{"formula": "Sc3TlB", "sg": "Pm-3m", "xc": "r2SCAN meta-GGA", "mass per unit volume [g/cm³]": 5.69, "E_hull (compound itself excluded from the hull) [meV atom⁻¹]": 70, "cohesive energy Ec [eV per atom]": 4.51, "Fermi-level density of states [per eV per atom]": 0.78}
{"formula": "MgCuGa2", "sg": "Cmcm", "xc": "r2SCAN meta-GGA", "hyperbolic bandwidth [eV]": 0.00, "chroma C*": 4, "lightness L*": 85, "red–green coordinate a*": -1, "color coordinate b*": -4, "smallest principal plasma frequency ħω_p [eV]": 5.81}
{"formula": "CuHg2SbF6", "sg": "P-31m", "xc": "r2SCAN+rVV10", "optical transmission window width above the lowest-energy plasmon [eV]": 0.00, "hyperbolic bandwidth [eV]": 2.21, "chroma C*": 14, "lightness L*": 73, "red–green coordinate a*": -2, "color coordinate b*": 13}
{"formula": "Pd2As", "sg": "Cmc21", "xc": "r2SCAN meta-GGA", "ΔEf [eV per atom]": -0.37}
{"formula": "theta-CuGa2", "sg": "P4/mmm", "xc": "GGA-PBEsol", "phonon-limited (1/ρ)(dρ/dT) at T = 300 K [% per K]": 0.35}
{"formula": "LaPd2Sb2", "sg": "P4/nmm", "xc": "r2SCAN meta-GGA", "mass per unit volume [g/cm³]": 8.61, "E_hull (compound itself excluded from the hull) [meV atom⁻¹]": -16, "cohesive energy Ec [eV per atom]": 4.40, "Fermi-level density of states [per eV per atom]": 0.35}
{"formula": "NbRhZn2", "sg": "Fm-3m", "xc": "r2SCAN meta-GGA", "mass per unit volume [g/cm³]": 9.40, "cohesive energy Ec [eV per atom]": 3.87, "Fermi-level density of states [per eV per atom]": 1.013}
{"formula": "niobium dioxide chloride", "sg": "P21/m", "xc": "r2SCAN+rVV10", "ΔEf [eV per atom]": -2.52}
{"formula": "RbReO2Cl4", "sg": "P1", "xc": "HSE06 hybrid DFT", "theoretical bandgap energy [eV]": 2.40}
{"formula": "cubic Ba2BiSbO6", "xc": "HSE06 hybrid DFT", "ΔEf [eV per atom]": -2.03}
{"formula": "KCdTl", "sg": "Imma", "xc": "r2SCAN meta-GGA", "mass per unit volume [g/cm³]": 6.29, "E_hull (compound itself excluded from the hull) [meV atom⁻¹]": 58, "cohesive energy Ec [eV per atom]": 1.44, "Fermi-level density of states [per eV per atom]": 0.48}
{"formula": "Rb2ZrBr6", "sg": "Fm-3m", "xc": "r2SCAN+rVV10", "heavier-carrier mean m* [m_e]": 1.81, "mean effective mass ratio max(me*, mh*)/min(me*, mh*)": 1.23}
{"formula": "CaAgSb", "sg": "P63mc", "case": "start: r²SCAN", "xc": "G0W0@r2SCAN", "smallest direct quasiparticle gap from G0W0 on top of r2SCAN [eV]": 1.00, "direct QP gap minus fundamental QP gap (G_0W_0 from r2SCAN) [eV]": 0.22}
{"formula": "CaMg4Pd", "sg": "Cmcm", "case": "wavelength: 532, thickness: 10", "xc": "GGA-PBEsol", "color coordinate b*": 2, "chroma C*": 2, "flat-surface solar absorptance [%]": 19, "daylight transmittance at a film thickness of 10 nm [%]": 35, "hyperbolic bandwidth [eV]": 0.00, "reflectance contrast between polarisations at 532 nm [points]": 5}
{"formula": "zinc sulphide", "sg": "P3m1", "xc": "r2SCAN meta-GGA", "net spin moment [μB per atom]": 0.00}
{"formula": "Pt4SeS3", "sg": "I-42m", "xc": "r2SCAN meta-GGA", "net spin moment [μB per atom]": 0.00}